DFT (r2SCAN) predicts that the (110) face of cubic pyrochlore Cd<sub>2</sub>Nb<sub>2</sub>O<sub>7</sub> has a γ<sub>surf</sub> of 1.42 J/m^2.
r²SCAN+rVV10 gives the (010) face of Ca1 I3 In1 (space group No. 63) an ionization potential (IP) of 5.67 eV.